Calculated properties

Q: What does MS2 give for a free-standing 2D crystal of tin(IV) sulfide (2L, θ = 180°, S atop Sn)?
A: The ionization potential is 7.01 eV.

Task: estimate the PW91 result for a free-standing 2D crystal of tungsten disulphide (bilayer, 180° twist, S on top of S).
Answer: ionization potential 5.54 eV

Q: What does DFT-PBE give for a sheet of CdI2 (two layers, parallel, I over Cd)?
A: The ionization potential is 6.25 eV.

Q: What does rVV10 give for a free-standing 2D crystal of indium monosulfide?
A: The ionization potential is 6.50 eV.

Q: What does PBE+D3(BJ) give for a free-standing 2D crystal of Bi2SeTe2 (2L, θ = 180°, Te atop Se) (remark: doubtful)?
A: The ionization potential is 5.68 eV.